Calculated properties

With HSE06, we obtain for Ca3AsP [Ibca] a computed band gap E_g of 2.31 eV. With r²SCAN+D4, we obtain for a Ge2As2Te5(0001) slab [P-3m1] an ionisation energy of 4.83 eV. Calculations on B8 manganese monoxide (start: HSE06) with DFT (HSE06) yield an energy gap E_g of the HSE06 starting point for one-shot GW of 2.97 eV. Calculations on ThCr2Si2-type SrCo2P2 [I4/mmm] with r2SCAN (remark: the magnetic order is undecided) yield a net magnetic moment μ of 0.22 Bohr magnetons per atom. With r²SCAN+rVV10, we obtain for SiTeS4 [C2221] a mass per unit volume of 2.87 g cm⁻³, an energy relative to the most stable decomposition products of 112 meV/atom and a cohesive energy of 3.54 eV per atom. With r2SCAN, we obtain for TiB4 [P6_3/mmc] a mass per unit volume of 3.64 g cm⁻³, an energy relative to the most stable decomposition products of 330 meV/atom and a cohesive energy of 6.23 eV per atom. Calculations on Ba2VP4 [I-42d] (double counting: fixed, bands: pbesol, kelvin: 600) with PBEsol+DMFT at 600 K with a fixed double counting, paramagnetic yield a gap in the paramagnetic DMFT spectral function of 0.0 eV, a DMFT mass enhancement of 2.23, a Sommerfeld coefficient γ per formula unit from DMFT of 45.5 mJ/(mol K²), a largest long-lived local moment along one axis in paramagnetic DMFT of 1.03 Bohr magnetons and a largest instantaneous local magnetic moment along one axis from DMFT of 2.00 Bohr magnetons. Calculations on RuGa2O6 [Pnnm] with r2SCAN yield a heat of formation of -1.42 eV per atom. Calculations on InMnYO5 [Cm] with r²SCAN+U yield a heat of formation of -2.50 eV per atom. Calculations on Fe2NiLi2O5 [C2/m] with r²SCAN+U yield a net magnetic moment μ of 0.10 Bohr magnetons per atom. With r2SCAN, we obtain for the (110) surface of Mn2CoGa [P42/mnm] a workfunction of 4.05 eV. Calculations on Ti2NiLa4N7 [Immm] with r2SCAN yield a modulus of elasticity in shear of 61 GPa and an elastic modulus of 159 GPa. Calculations on AuSr3PO2 [P3] with r2SCAN yield a net magnetic moment μ of 0.00 Bohr magnetons per atom. With r2SCAN, we obtain for SrZnGa2S5 [Cm] an atomic volume of 23.2 Å³ per atom. With r2SCAN, we obtain for AcAlO3 [Pm-3m] a net magnetic moment μ of 0.00 Bohr magnetons per atom. With r2SCAN, we obtain for AlMgCsF6 [Imma] a modulus of elasticity in shear of 43 GPa and an elastic modulus of 106 GPa. With r²SCAN+rVV10, we obtain for VSbP [Immm] a mass per unit volume of 5.99 g cm⁻³, an energy relative to the most stable decomposition products of 79 meV/atom, a cohesive energy of 4.30 eV per atom and a D(E_F) of 0.37 per eV per atom. With r2SCAN, we obtain for ScNi3Ca4Na2O12 [C2] a net magnetic moment μ of 0.00 Bohr magnetons per atom. With r²SCAN+rVV10, we obtain for Sn3InSb [Cm] a modulus of elasticity in shear of 25 GPa and an elastic modulus of 65 GPa. Calculations on YNiO4B [Pnma] with r²SCAN+U yield an atomic volume of 11.2 Å³ per atom. With HSE06, we obtain for Na3ZnSn(PO4)3 [Cc] a computed band gap E_g of 4.89 eV. With r2SCAN, we obtain for Os3W [P6_3/mmc] a bulk modulus of 399 GPa. With r2SCAN, we obtain for Nb3TiC4 [Cmmm] a bulk modulus of 300 GPa. With r²SCAN+rVV10, we obtain for MnLaAsTe [I-4m2] an atomic volume of 27.3 Å³ per atom.